Simulation summary

When trigonal W4Se5Te3 [P3m1] (uniaxial strain ∥ [1-100]: -1.5%, transverse dimensions constant) is calculated with PBE+D3(BJ), the direction-averaged hole mass m_h (harmonic mean) is 1.057 m0, the ΔE vs. the undeformed cell is 3.046 meV/atom and the axial stress under uniaxial loading (tensile positive) is -2.910 GPa.